Calculated properties

Ga4 N3 P1 (P-43m, #215), in the unit cell of Al4N3P by DFT-PBEsol (remark: without LO-TO splitting) => highest-frequency Γ mode without LO–TO splitting 597 1/cm